Simulation summary

## Si, Zn at an interstitial site, charge +1, spin 1/2, about Td symmetry, nucleus: Si with 4 Si at 2.35 to 2.36 Å, 4.54 Å from the atom with the most spin, mean of 12 alike
HSE06 hybrid DFT results
remark: probably depends on the cell's size; the isotropic part lacks core polarization
isotropic hyperfine constant a(²⁹Si): -3.06 MHz
²⁹Si anisotropic HFCC A$_{aniso}$ (A∥ = A$_{iso}$ + 2A_aniso): -0.94 MHz